{"formula": "BH₂OC(CH₃)(CHC(CH₃)(O))* → BHOC(CH₃)(CHC(CH₃)(O))* + H* on Rh(100)", "xc": "harmonic transition-state theory on optB88-vdW//rev-vdW-DF2", "remark": "the same calculation in rev-vdW-DF2 missed its lab check on barriers; a lower, chelated state may have been missed", "log10 kf(200 °C) in s⁻¹": 9.8, "log10 kf(300 °C) in s⁻¹": 10.3, "log10 kf(400 °C) in s⁻¹": 10.7}
{"formula": "the reaction TaHCp2* → TaH(Cp)* + (Cp)* on N-terminated ε-TaN(10-11)", "xc": "harmonic transition-state theory on optB88-vdW//rev-vdW-DF2", "remark": "the same calculation in rev-vdW-DF2 missed its lab check on barriers; an adsorbate's ring lies on the surface, and has nearly left its metal", "log10 kf(200 °C) in s⁻¹": 7.3, "log10 kf(300 °C) in s⁻¹": 8.3, "log10 kf(400 °C) in s⁻¹": 9.0}
{"formula": "reaction SiH₂I₂* → SiHI₂* + H* on Si-terminated TaSi₂(101̄2) precovered with 7.9 CH₃O per nm²", "case": "1.53 nm² surface supercell", "xc": "harmonic transition-state theory on rev-vdW-DF2", "remark": "this method missed its lab check on clean surfaces' barriers; the surface itself rearranges; the layer rearranges into a lower form than its reference; an adsorbed state may be short-lived; it may split as it lands; the layer has a lower arrangement that the search missed; counts from the reactant's rearranged layer; the top may be too high, as its layer is in a higher form than the reactant's; the search may have missed a lower arrangement of the layer; may include a further rebuilding of the surface", "log10 kf(200 °C) in s⁻¹": -2.4, "log10 kf(300 °C) in s⁻¹": 0.2, "log10 kf(400 °C) in s⁻¹": 2.0}
{"formula": "dissociation of adsorbed Si₃H₈ into adsorbed SiH₃SiH₂SiH₂ and adsorbed H on the Si-terminated (011) surface of MnP-type RhSi (b < a < c setting) precovered with 8.8 Cl per nm²", "case": "1.58 nm² surface supercell", "xc": "harmonic transition-state theory on rev-vdW-DF2", "remark": "this method missed its lab check on clean surfaces' barriers; the barrier may be too low, as DFT didn't follow the whole path", "log10 kf(200 °C) in s⁻¹": 12.8, "log10 kf(300 °C) in s⁻¹": 12.9, "log10 kf(400 °C) in s⁻¹": 12.9, "log10 of the backward rate constant in site⁻¹ s⁻¹ at 300 °C and unit coverages": 0.0, "log₁₀ of the reaction probability per gas-surface collision at 300 °C, without blocking by the layer": -0.4}
{"formula": "the reaction Si2Cl6* → 2 SiCl3* on Si-terminated tetragonal MoSi2(112) precovered with 12.1 F per nm²", "case": "1.24 nm² cell", "xc": "harmonic transition-state theory on optB88-vdW//rev-vdW-DF2", "remark": "the same calculation in rev-vdW-DF2 missed its lab check on clean surfaces' barriers; the surface itself rearranges; may include a further rebuilding of the surface; only an estimate, as no saddle converged; may be too fast, as any rise to the separated fragments isn't counted", "log10 kf(200 °C) in s⁻¹": -16.6, "log10 kf(300 °C) in s⁻¹": -11.3, "log10 kf(400 °C) in s⁻¹": -7.5, "log₁₀ of the reaction probability per gas-surface collision at 300 °C, without blocking by the layer": -21.6}
{"formula": "loss of one O atom from adsorbed RuOF₄ to the Ru(0001) surface, leaving RuF₄* and O*, at a CH₃ precoverage of 5.9 per nm²", "case": "1.02 nm² surface supercell", "xc": "harmonic transition-state theory on RPBE//rev-vdW-DF2", "remark": "may be too fast, as any rise to the separated fragments isn't counted", "log10 kf(200 °C) in s⁻¹": 11.2, "log10 kf(300 °C) in s⁻¹": 11.5, "log10 kf(400 °C) in s⁻¹": 11.7}
{"formula": "the reaction HCOOH* → HCOO* + H* on Mo(110) precovered with 2.7 N(CH3)2 per nm²", "case": "1.12 nm² cell", "xc": "harmonic transition-state theory on optB88-vdW//rev-vdW-DF2", "remark": "the same calculation in rev-vdW-DF2 missed its lab check on clean surfaces' barriers", "log10 kf(200 °C) in s⁻¹": 10.1, "log10 kf(300 °C) in s⁻¹": 10.7, "log10 kf(400 °C) in s⁻¹": 11.0, "log10 of the backward rate constant in site⁻¹ s⁻¹ at 300 °C and unit coverages": -2.6}
{"formula": "reaction Al(C2H5)3* → Al(C2H5)2* + C2H5* on Al-terminated θ-CuAl2(001) precovered with 3.3 (Cp) per nm²", "case": "1.83 nm² surface supercell", "xc": "harmonic transition-state theory on r2SCAN+rVV10//rev-vdW-DF2", "remark": "the same calculation in rev-vdW-DF2 missed its lab check on clean surfaces' barriers; the surface itself rearranges; the layer rearranges into a higher form than its reference, and a lower one may exist; the search may have missed a lower arrangement of the layer; the barrier may be far too high, as the top wasn't joined to the reactant; getting through the layer probably has a higher barrier; no saddle, as the path falls straight to the products; may be too fast, as any rise to the separated fragments isn't counted", "log10 kf(200 °C) in s⁻¹": -6.7, "log10 kf(300 °C) in s⁻¹": -3.6, "log10 kf(400 °C) in s⁻¹": -1.5, "log₁₀ of the reaction probability per gas-surface collision at 300 °C, without blocking by the layer": -12.9}
{"formula": "reaction Ru(Me-amd)2(CO)* → Ru(Me-amd)(CO)* + Me-amd* on Al/Ru-terminated RuAl(110)", "case": "Me-amd: N,N'-dimethylacetamidinate", "xc": "harmonic transition-state theory on RPBE//rev-vdW-DF2", "log10 kf(200 °C) in s⁻¹": 11.4, "log10 kf(300 °C) in s⁻¹": 12.0, "log10 kf(400 °C) in s⁻¹": 12.3, "log10 of the backward rate constant in site⁻¹ s⁻¹ at 300 °C and unit coverages": 2.8}
{"formula": "*HfH(NH₂)Cl₂ → *Hf(NH₂)Cl₂ + *H on the Hf/N-terminated HfN(100) facet", "xc": "harmonic transition-state theory on optB88-vdW//rev-vdW-DF2", "remark": "the same calculation in rev-vdW-DF2 missed its lab check on barriers", "log10 kf(200 °C) in s⁻¹": -1.8, "log10 kf(300 °C) in s⁻¹": 0.9, "log10 kf(400 °C) in s⁻¹": 2.8, "log10 of the backward rate constant in site⁻¹ s⁻¹ at 300 °C and unit coverages": 9.5}
{"formula": "decomposition of surface-bound PF₂O to surface-bound PFO and fluorine adatom on Co(0001)", "xc": "harmonic transition-state theory on r2SCAN+rVV10//rev-vdW-DF2", "remark": "the same calculation in rev-vdW-DF2 missed its lab check on barriers", "log10 kf(200 °C) in s⁻¹": 1.7, "log10 kf(300 °C) in s⁻¹": 3.8, "log10 kf(400 °C) in s⁻¹": 5.2, "log10 of the backward rate constant in site⁻¹ s⁻¹ at 300 °C and unit coverages": 6.0}
{"formula": "surface reaction Ni(CH₃N(CH₂)CH₂CH₂N(CH₃)CH₃)Cl₂(ads) → NiCl₂(ads) + CH₃N(CH₂)CH₂CH₂N(CH₃)CH₃(ads) on NiAl(110) with mixed Al/Ni termination", "xc": "harmonic transition-state theory on optB88-vdW//rev-vdW-DF2", "remark": "the same calculation in rev-vdW-DF2 missed its lab check on barriers", "log10 kf(200 °C) in s⁻¹": 8.1, "log10 kf(300 °C) in s⁻¹": 9.0, "log10 kf(400 °C) in s⁻¹": 9.6, "log10 of the backward rate constant in site⁻¹ s⁻¹ at 300 °C and unit coverages": 9.0}
{"formula": "dissociation of adsorbed Al(CH₂CHCH₂)(CH₃) into adsorbed Al(CH₃) and CH₂CHCH₂ on the Al-terminated Ni₂Al₃(101̄1) surface", "xc": "harmonic transition-state theory on RPBE//rev-vdW-DF2", "log10 kf(200 °C) in s⁻¹": 10.1, "log10 kf(300 °C) in s⁻¹": 10.6, "log10 kf(400 °C) in s⁻¹": 11.0, "log10 of the backward rate constant in site⁻¹ s⁻¹ at 300 °C and unit coverages": 3.3}
{"formula": "fragmentation of surface-bound CH₃CHCHN(CH₃)CH₃ into N(CH₃)₂ and CH₃CHCH adsorbates on NiSi(010) (Ni and Si in the terminating layer, unit cell edges b < a < c)", "xc": "harmonic transition-state theory on RPBE//rev-vdW-DF2", "log10 kf(200 °C) in s⁻¹": 7.2, "log10 kf(300 °C) in s⁻¹": 8.4, "log10 kf(400 °C) in s⁻¹": 9.3, "log10 of the backward rate constant in site⁻¹ s⁻¹ at 300 °C and unit coverages": 1.9, "log10 of the fraction of gas-phase collisions with the surface that lead to reaction at 300 °C": -8.2}
{"formula": "reaction SiH₃CH₃* → SiH₂CH₃* + H* on Si-terminated NbSi₂(101̄2) precovered with 3.9 N(CH₃)₂ per nm²", "case": "1.53 nm² surface supercell", "xc": "harmonic transition-state theory on optB88-vdW//rev-vdW-DF2", "remark": "the same calculation in rev-vdW-DF2 missed its lab check on clean surfaces' barriers; an adsorbed state may be short-lived; the layer rearranges into a higher form than its reference, and a lower one may exist", "log10 kf(200 °C) in s⁻¹": 6.7, "log10 kf(300 °C) in s⁻¹": 7.4, "log10 kf(400 °C) in s⁻¹": 7.9}
{"formula": "reaction Ir(C2H4)2(acac)* → Ir(CH3C(O)CC(CH3)O)(C2H4)2* + H* on Ir(111) precovered with 5.6 NH per nm²", "case": "1.61 nm² cell, acac: acetylacetonate", "xc": "harmonic transition-state theory on RPBE//rev-vdW-DF2", "remark": "the layer has a lower arrangement that the search missed; the layer rearranges into a higher form than its reference, and a lower one may exist; the search may have missed a lower arrangement of the layer; may be too fast, as any rise to the separated fragments isn't counted; the reactant is unbound in this method, so this means little", "log10 kf(200 °C) in s⁻¹": 3.7, "log10 kf(300 °C) in s⁻¹": 5.5, "log10 kf(400 °C) in s⁻¹": 6.8}